DFT results

In-Ga-Zn oxide (amorphous, 10:1:1 metal atomic ratio), In atom (bonded to 5 O and 1 H; to 6 O without the defect; 1.93 Å from the defect) at an O vacancy holding two H (charge 0; as two H on metals; the missing O was bonded to 2 In, 1 Ga and 1 Zn; nearest metals Ga at 2.2 Å, Zn at 2.2 Å, In at 2.2 Å, In at 2.3 Å and In at 3.6 Å) by r2SCAN meta-GGA (remark: such values missed their lab check, which had only other elements; a learned potential made the glass) → quadrupole coupling C_Q of ¹¹⁵In -137 MHz, field-gradient asymmetry η 0.70
amorphous form of In2O3, O atom (bonded to 4 In; 3.53 Å from the defect) at interstitial H (charge -1; as a hydroxyl; nearest metals In at 2.9 Å, In at 2.9 Å, In at 2.9 Å, In at 3.0 Å and In at 3.0 Å) by HSE06 on r2SCAN geometries (remark: such values missed their lab check; a learned potential made the glass; it may ionize in a larger cell; metals trap two of the electrons, and in HSE06 such forms are almost never as stable as charge +1; includes a lasting rearrangement of the glass) → quadrupole coupling C_Q of ¹⁷O -2.13 MHz